Computed values

At the HSE06 level, Rb2PdF3I in Amm2 shows a computed smallest valence-to-conduction band gap at the same k-point of 2.159 eV.

According to r2SCAN, Cu2GeS3 (copper germanium sulfide) in Imm2 (under 2.5 GPa pressure) has a longest S–X distance (X = first-shell neighbor) of 2.336 Å and a volume change of -2.808 %.

According to PBEsol, CuO3Y in R-3c has a mean atomic volume of 10 Å³/atom.

At the SevenNet-0 (machine-learned potential) level, CdPb3Se2Te2 in R3m shows a mean atomic volume of 31 Å³/atom.

According to r2SCAN, In2S3Se3Zr2 in Pm (+3% equibiaxial strain in (001), other strain components zero) has an average nearest-neighbor distance of 2.674 Å, a d_min(Se–first shell) of 2.766 Å and a longest Se–X distance (X = first-shell neighbor) of 2.844 Å.

According to MS0, CrMoO6V2 in R3 (biaxial ε∥ = -0.8%, (0001) plane) (remark: doubtful) has a net magnetic moment μ of 0.0 μB per atom.

According to rSCAN, a two-dimensional (2D) nanosheet of GaIn3Te4 (remark: doubtful) has a conduction band minimum below the vacuum level of 4.1 eV.

According to PBEsol, CoHfNi4 in F-43m has a mean atomic volume of 12 Å³/atom.

According to HSE06, AgCuPdS4 in Imma (under 1.5 GPa pressure) (remark: doubtful: the average over energy may be far from the value at the Fermi level itself, and can even change the other way) has an electronic density of states near the Fermi level (within about 0.4 eV) of 0.190 states/eV per atom.

According to optB88-vdW, PdPt3Se8 in R-3 (biaxial ε∥ = +0.8%, (0001) plane) has an electronic density of states near the Fermi level (within about 0.4 eV) of 0.630 states/eV per atom.

According to PET-OMat-S (machine-learned potential), Mn5Sc4Y in P4/mmm has a C11 of 40.37 GPa, a C12 of 48.72 GPa, a C13 of 28.53 GPa, a C33 of 66.36 GPa and a C44 of 39.50 GPa.

According to r2SCAN+rVV10, NbSe3TeZr in Pm (biaxial ε∥ = +1.5%, (001) plane) has an electronic density of states near the Fermi level (within about 0.4 eV) of 0.525 states/eV per atom, an elastic strain energy of 4.785 meV/atom and an average in-plane stress (tensile positive) of 1.925 GPa.